| Compound | Symmetry | Functional | Calculated energy gap [eV] |
|---|---|---|---|
| Au2Ga2SSe3 | P3m1 | optB88-vdW | 0.00 |